MgGa$_{2}$GeN$_{4}$ [I-42m, no. 121]
functional: r2SCAN meta-GGA
average electron effective mass: 0.22 m₀

EuAg$_{4}$Sb$_{2}$ [R-3m, no. 166]
functional: r2SCAN meta-GGA
magnitude of the Eu spin magnetic moment with spin-orbit coupling: 6.81 μB
net spin moment μ$_{S}$ from a spin-orbit calculation: 6.94 μB per formula unit